ordered Hf0.5Zr0.5O2 [Pc, No. 7], sulfur substitutional on oxygen, polar orthorhombic phase, Hf and Zr in alternate (001) planes, charge -1, spin 1/2, on the O site with 1 Hf and 2 Zr at a mean 2.11 Å, about C1 symmetry, nucleus: Zr with 7 O at 2.01 to 2.34 Å, 3.83 Å from the atom with the most spin | HSE06 hybrid DFT (remark: hardly checked against measurements for such a metal; much of the isotropic part may be the PAW potential's error; the isotropic part is numerically unsure by about 3 MHz; the orbital term is left out, and may be large; the isotropic part lacks core polarization) | isotropic ⁹¹Zr hyperfine coupling a: 5.05 MHz
monoclinic ZrO2, magnesium–vacancy complex (Mg(Zr)–V(O)), charge -1, spin 1/2, on the O site with 3 Zr at a mean 2.09 Å, about C1 symmetry, nucleus: Zr with 7 O at 2.06 to 2.27 Å, 3.4 Å from the atom with the most spin | HSE06 hybrid DFT (remark: hardly checked against measurements for such a metal; much of the isotropic part may be the PAW potential's error; the isotropic part is numerically unsure by about 3 MHz; the orbital term is left out, and may be large; the isotropic part lacks core polarization) | isotropic ⁹¹Zr hyperfine coupling a: -9.88 MHz